First-principles data

rhombohedral Lu₂SiCl₂ [R3̄m] / HSE06 / calculated min. direct gap: 0.88 eV
orthorhombic antimony trioxide [Ama2] / r²SCAN / ΔEf: -1.4 eV atom⁻¹; vs experiment: Sb2O3 (cubic, Fd-3m): formation enthalpy -708.8 kJ/mol, or -1.469 eV/atom (298 K)
Zr7N [R-3] / PBEsol / magnetization M: 0.0 μ_B/atom
orthorhombic Ca-Ga compound CaGa [Cmcm] / phonons alone in r2SCAN, at 300 K / electron MFP at 300 K from r²SCAN: 5.1 nm
CaBeAsI [P-3m1] / rev-vdW-DF2 / ΔEf: -1.0 eV atom⁻¹
cubic Au-Zn-In compound AuZnIn [F4̄3m] / r²SCAN / density: 10.02 g/cm3 / decomposition energy ΔEd (compound minus competing phases): 28 meV/atom / E_coh per atom: 2.66 eV atom⁻¹ / DOS(EF): 0.33 per eV per atom
PbThV2O8 [I-4] / r²SCAN / density: 6.93 g/cm3 / decomposition energy ΔEd (compound minus competing phases): 8 meV/atom / E_coh per atom: 6.22 eV atom⁻¹
hexagonal Rh₂SiP₂ [P6₃/mmc] / r²SCAN / density: 6.53 g/cm3 / decomposition energy ΔEd (compound minus competing phases): 399 meV/atom / E_coh per atom: 4.85 eV atom⁻¹ / DOS(EF): 0.42 per eV per atom